Calculated properties

r2SCAN gives CuInGeSiAs$_4$ (I$\bar{4}$) a magnetic moment of 0.0 μB per atom.